{"compound": "gaseous CrF", "method": "PBE0-D3(BJ)", "Cr-F bond length (central atom to ligand) [angstrom]": 1.780, "IAO atomic charge at the Cr center [e]": 0.66, "central-atom Cr charge from Bader charge analysis [e]": 0.74}
{"compound": "gaseous CrF2", "method": "PBE0-D3(BJ)", "Cr-F bond length (central atom to ligand) [angstrom]": 1.765, "IAO atomic charge at the Cr center [e]": 1.25, "central-atom Cr charge from Bader charge analysis [e]": 1.42}